Computed values

## CuAlZrSiN4 (Pc, No. 7)
r2SCAN results
formation energy: -1.17 eV/atom

## LuCu2O4 (I4_1/a, No. 88)
r2SCAN+U+rVV10 results
formation energy: -1.93 eV/atom

## Zn3Al2Sb2Te3 (C2, No. 5)
r2SCAN+rVV10 results
formation energy: -0.39 eV/atom

## VMoTc2 (Fm-3m, No. 225)
r2SCAN results
formation energy: -0.20 eV/atom

## Cd4(NO3)F7 (Pcca, No. 54)
HSE06+D3 results
formation energy: -1.75 eV/atom

## HgZnGa3As3Se2 (P1, No. 1)
r2SCAN results
formation energy: -0.48 eV/atom

## TiVB3 (I4_1/amd, No. 141), spin polarization neglected
r2SCAN results
formation energy: -1.01 eV/atom

## Ir2Ga2Sn (P6_3/mmc, No. 194)
r2SCAN results
formation energy: -0.32 eV/atom

## Ca8Ga2As2Se7 (P-3m1, No. 164)
r2SCAN+rVV10 results
formation energy: -1.92 eV/atom

## TiO(SeO4) (P4/n)
r2SCAN+U+rVV10 results
formation energy: -1.75 eV/atom

## TaRePtZn (F-43m, No. 216)
r2SCAN results
formation energy: -0.29 eV/atom

## Fe4As5Se3 (P1, No. 1)
r2SCAN results
formation energy: -0.20 eV/atom

## CuSc7O12 (R-3)
r2SCAN results
formation energy: -3.40 eV/atom

## CsLa2Te2F3 (R-3m, No. 166)
r2SCAN results
formation energy: -3.04 eV/atom

## quadruple perovskite YCu3Fe4O12 (Im-3, No. 204)
r2SCAN+U results
formation energy: -1.61 eV/atom

## ordered Ba3.5Sr0.5Pb3TiO12 (R3, No. 146)
HSE06 results
formation energy: -2.05 eV/atom

## LiGaBr4 (I-4, No. 82)
r2SCAN results
formation energy: -1.24 eV/atom

## Mg3RuO4 (I-43m, No. 217)
r2SCAN results
formation energy: -2.25 eV/atom

## WCoSi (Ama2)
r2SCAN results
formation energy: -0.38 eV/atom

## ordered Mg0.25Zn0.75 (P6_3/mmc, No. 194)
r2SCAN+rVV10 results
formation energy: -0.05 eV/atom

## NdAuTe (P4/nmm, No. 129)
r2SCAN+rVV10 results
formation energy: -1.23 eV/atom

## Li3Ti3Mo4Si4N16 (P3m1, No. 156)
r2SCAN results
formation energy: -1.10 eV/atom

## Bi12SiO20 (I23, No. 197)
r2SCAN results
formation energy: -1.47 eV/atom

## Os2Al2Si (P4/mmm, No. 123)
r2SCAN results
formation energy: -0.53 eV/atom